formula & system & method & remark & result \\
\hline
bare copper(111) & reaction [C12H28NSi]* + HfCp(NMe2)3 → NMe2* + [C12H28NSi]Hf(C5H5)(NMe2)2* (HfCp(NMe2)3 = (cyclopentadienyl)tris(dimethylamido)hafnium) at a full inhibitor layer of (dimethylamino)dimethyl(octyl)silane (bound by SiMe2(nOct)(NMe2) → SiC12H28N* + ½ H2; 1.3 per nm²), surface cell area 1.48 nm², p = 10 Pa & transition-state theory on optB88-vdW//r2SCAN+rVV10 & not checked against measurements; with estimated vibrations & log10 of the surface reaction rate constant relative to the adsorbed state, k in s⁻¹, T = 250 °C -10.5 \\
hydroxylated m-HfO2(-111) (2.3 terminal OH/nm², 2.3 bridging OH/nm²) & reaction O-[C3H9Si]* + HfCl4 → O-HfCl3* + [C3H9Si]Cl at a full inhibitor layer of (dimethylamino)trimethylsilane (bound by SiMe3(NMe2) + H* → SiC3H9* + C2H7N; 3.1 per nm²), surface cell area 1.31 nm², p = 10 Pa & transition-state theory on ωB97M-V//r2SCAN+rVV10 & not checked against measurements; a higher saddle may lie on the way; with estimated vibrations & activation energy of the reaction from the adsorbed state, from the local Arrhenius slope at 250 °C 2.29 eV; log10 of the surface reaction rate constant relative to the adsorbed state, k in s⁻¹, T = 250 °C -10.9; base-10 logarithm of the reactive sticking coefficient, 250 °C -24.6 \\
bare ruthenium(0001) & reaction HfCp(NMe2)3 → C11H22HfN3* + H* (by C-H scission; HfCp(NMe2)3 = (cyclopentadienyl)tris(dimethylamido)hafnium) at a full inhibitor layer of octylphosphonic acid (bound by OctPO3H2 → PC8H18O3* + ½ H2; 5.7 per nm²), surface cell area 1.57 nm², p = 10 Pa & transition-state theory on rev-vdW-DF2//r2SCAN+rVV10 & not checked against measurements; a structure isn't fully relaxed; a surface atom is drawn up, over an unknown barrier; from a constrained structure, not a true saddle; the final products' energy is unknown; with estimated vibrations & log10 of the net rate per site in s⁻¹ at 150 °C, ignoring competing reactions -108.2; log10 of the net rate per site in s⁻¹ at 250 °C, ignoring competing reactions -88.9; log10 of the net rate per site in s⁻¹ at 350 °C, ignoring competing reactions -75.7 \\
amorphous SiO2 with 4.1×10¹⁴ OH/cm² & reaction OH* + Si(OH)(OtBu)3 → C12H27O4Si* + H2O (Si(OH)(OtBu)3 = tris(tert-butoxy)(hydroxy)silane) at a full inhibitor layer of (dimethylamino)trimethylsilane (bound by SiMe3(NMe2) + H* → SiC3H9* + C2H7N; 2.8 per nm²), less one molecule per cell,, surface cell area 1.45 nm², p = 10 Pa & transition-state theory on r2SCAN+rVV10 & not checked against measurements; one patch of a glass that a learned potential made; the slab has a lower form; with estimated vibrations & activation energy of the reaction from the adsorbed state, from the local Arrhenius slope at 250 °C 1.46 eV; log10 of the attempt frequency for reaction from the adsorbed state in s⁻¹ at 250 °C 12.4; log10 of the surface reaction rate constant relative to the adsorbed state, k in s⁻¹, T = 250 °C -1.6; log10 of the backward rate constant (s⁻¹) at 250 °C 7.0; Ea,des of the gaseous product at 250 °C (Arrhenius) 0.31 eV; log10 of the product desorption prefactor in s⁻¹ (250 °C) 12.1 \\
bare tungsten(110) & reaction Hf(NMe2)4 → Hf(NMe2)3* + NMe2* (Hf(NMe2)4 = tetrakis(dimethylamido)hafnium) at a full inhibitor layer of pentanenitrile (bound by BuCN → C5H8N* + ½ H2; 2.7 per nm²), 1.48 nm² supercell & optB88-vdW//r2SCAN+rVV10 & not checked against measurements & ΔETS (vs. separated reactants) 0.92 eV; Ea from the adsorbed state 2.00 eV; ETS(inhibited) − ETS(uninhibited), each at its best site 3.88 eV; adsorbed-product state energy with respect to the isolated reactants 0.34 eV \\
(0001) surface of wurtzite CoO bearing 5.7 bridging OH groups per square nanometre, representing cobalt native oxide & reaction O-[C3H9Si]* + Hf(NMe2)4 → O-Hf(NMe2)3* + [C3H9Si]NMe2 (Hf(NMe2)4 = tetrakis(dimethylamido)hafnium) at a full inhibitor layer of (dimethylamino)trimethylsilane (bound by SiMe3(NMe2) + H* → SiC3H9* + C2H7N; 2.8 per nm²), 1.40 nm² supercell & r2SCAN+rVV10 & not checked against measurements; other bonds change too & reaction energy from the separated reactants to the separated products 0.08 eV \\
amorphous Al2O3 with 7.2 F per nm² & tricarbonyl(trimethylenemethane)ruthenium adsorbed on a full inhibitor layer of (dimethylamino)trimethylsilane (bound by SiMe3(NMe2) → SiMe3(NMe2)*; 0.9 per nm²), 1.11 nm² cell, gas at 10 Pa & transition-state theory on r2SCAN+rVV10 & not checked against measurements; one patch of a glass that a learned potential made; the slab has a lower form; with estimated vibrations & common logarithm of the fraction of sites occupied by the intact molecule at equilibrium at 250 °C, disregarding reactions -5.8 \\
bare molybdenum(110) & reaction MoO2Cl2 → MoO2Cl2* (between the inhibitors) at a full inhibitor layer of butanethiol (bound by BuSH → C4H9S* + ½ H2; 5.9 per nm²), less one molecule per cell,, 1.54 nm² supercell & rev-vdW-DF2//r2SCAN+rVV10 & not checked against measurements; the top may be a constrained point on the way into the layer & ΔETS (vs. separated reactants) -0.42 eV \\
Si(100)-(2×1), with one H on each dimer atom & reaction Ru(acac)2(CO)2 → RuC12H14O6* (in which the surface's Si-Si bond parts; Ru(acac)2(CO)2 = bis(acetylacetonato)dicarbonylruthenium), 2.36 nm² cell & optB88-vdW//r2SCAN+rVV10 & r2SCAN+rVV10 missed its lab check on barriers & Ea from the adsorbed state 2.15 eV; ΔETS (vs. separated reactants) 1.38 eV \\
clean TiN (100) facet & TiBr4 adsorbed, 1.16 nm² supercell & transition-state theory on optB88-vdW//r2SCAN+rVV10 & not checked against measurements & Arrhenius activation energy for molecular desorption (250 °C) 3.83 eV; log10[k_des,mol (s⁻¹)] at 150 °C -27.4; log10[k_des,mol (s⁻¹)] at 250 °C -18.7; log10[k_des,mol (s⁻¹)] at 350 °C -12.7; log10[k_des,mol (s⁻¹)] at 450 °C -8.5 \\
amorphous Si3N4 with 4.3 NH2 and 4.3 NH per nm², carrying the product of RuCpEt(CO)2 → RuC9H10O2* (with new covalent bonds) & reaction Ru(C5H5)Et(CO)2* + H2 → RuH(C5H5)(CO)2* + C2H6, 1.16 nm² supercell & ωB97M-V//r2SCAN+rVV10 & not checked against measurements; a higher saddle may lie on the way; an approximate top, which may be no true saddle; its edge-sharing tetrahedra may be unusually reactive; one patch of a glass that a learned potential made; the adsorbed and transition states count from slightly different forms of the surface; the reference surface relaxed to a lower form; the slab has a lower form & Ea from the adsorbed state 2.06 eV \\
amorphous InGaZnO4 with 6.9 OH per nm² & reaction Hf(NEtMe)4 → Hf(NEtMe)3* + NEtMe* (Hf(NEtMe)4 = tetrakis(ethylmethylamido)hafnium), 2.33 nm² cell & rev-vdW-DF2//r2SCAN+rVV10 & r2SCAN+rVV10 missed its lab check on barriers; a higher saddle may lie on the way; a lower path may exist; includes a rearrangement of the surface; one patch of a glass that a learned potential made; the adsorbed molecule has a nearly broken bond; the slab has a lower form & Ea from the adsorbed state 1.26 eV \\